ωB97M-V//r2SCAN+rVV10 with a CCSD(T) cluster correction gives the reaction O-SiMe2(NMe2)* + H → O-SiMe2(NMeCH2)* + H2 (hydrogen abstraction by a radical; following O-H* + SiMe2(NMe2)2 → O-SiMe2(NMe2)* + HNMe2; the grafted Si is bonded to one O of the surface) on silanol-terminated SiO₂(101) in the α-cristobalite structure, αOH = 4.9 OH/nm² (single silanols only) (1.63 nm² cell) (remark: not checked against measurements) an adsorption energy before reaction (negative if bound) of 0.09 eV, a reaction energy (from the separated reactants to the separated products) of -0.34 eV, a reaction energy (from the separated reactants to the adsorbed products, before desorption) of -0.37 eV and a desorption energy of the gaseous product of 0.03 eV. rev-vdW-DF2//r2SCAN+rVV10 gives the reaction SiH3Cl(g) → SiH3* + Cl* (dissociative adsorption) at two top atoms that surface each other across a trough (bare Si and bare Si) on hydrogen-passivated silicon (110) surface outside the reaction site (1.25 nm² cell) (remark: not checked against measurements) an adsorption energy before reaction (negative if bound) of -0.25 eV and a reaction energy (from the separated reactants to the product) of -2.35 eV.